First-principles data

| Compound | Symmetry | System | Method | Peak relaxation-time-normalized power factor at 300 K [×10¹⁰ W/(m K² s)] | Peak relaxation-time-normalized power factor at 600 K [×10¹⁰ W/(m K² s)] | Peak relaxation-time-normalized power factor at 900 K [×10¹⁰ W/(m K² s)] |
|---|---|---|---|---|---|---|
| niobium oxyphosphate | P4/n | hole carriers | HSE06+SOC | 28 | 48 | 58 |